crystal & symmetry & functional & result \\
\hline
Ba1 Cu4 P2 Sn1 & No. 123 & DFT-r2SCAN & electrons per atom (filled shells, Sn 5p) 3.1; band centre from the Fermi level (filled shells, Sn 5p) -3.19 eV; electrons per atom (filled shells, P 3p) 4.4; band centre from the Fermi level (filled shells, P 3p) -3.28 eV \\
Rb3LiMn2Cl8 & P-3m1 & r2SCAN+U+rVV10 & electrons per atom (filled shells, Rb 4p) 6.0; band centre from the valence band top (filled shells, Rb 4p) -9.24 eV; electrons per atom (filled shells, Mn 3d) 5.2; band centre from the valence band top (filled shells, Mn 3d) -2.40 eV; electrons per atom (filled shells, Cl 3p) 5.7; band centre from the valence band top (filled shells, Cl 3p) -1.87 eV \\
Br3 I1 Pb1 Sn1 & No. 63 & DFT-HSE06 & calculated least direct gap 2.43 eV; calculated band gap with spin-orbit coupling 1.86 eV; calculated least direct gap with spin-orbit coupling 1.89 eV \\
Pu1 Rb2 S6 Tm2 & No. 12 & r2SCAN+rVV10 & net moment without 4f moments 0.00 μB per formula unit \\